We ran DFT-r2SCAN on the (100) surface of Hf3TaC4 [Pm-3m] and found that its surface energy is 1.79 J/m².